Q: What does PBE give for Sb2O3 (#62)?
A: The density ρ is 4.97 g/cm3, the energy above the convex hull of competing phases is 91 meV atom⁻¹ and the cohesion energy is 4.14 eV/atom.
Experimentally, Sb2O3 (phase not stated) has a cohesive energy of 4.0547 eV per atom (0 K). Experimentally, Sb2O3 (valentinite, Pccn) has a density of 5.76 g/cm³.

Q: What does r²SCAN+U give for CrLi3F6 (#146)?
A: The density ρ is 3.20 g/cm3 and the energy above the convex hull of competing phases is -11 meV atom⁻¹.